VFe5 [P4/mmm] by r²SCAN -> mean Bader charge (V) 0.83 e, mean Bader charge (Fe) -0.17 e
Ag4Au8In [#25] by r²SCAN -> states at the Fermi level 0.27 per eV per atom
La4Cu3O4S4 [#121] by r²SCAN -> permittivity at 633 nm (ε1) 5.0, permittivity at 633 nm (ε2) 1.3
Fe2GaSi [#123] by r²SCAN -> log moment slope with log volume 2.57, hydrostatic bulk modulus 234 GPa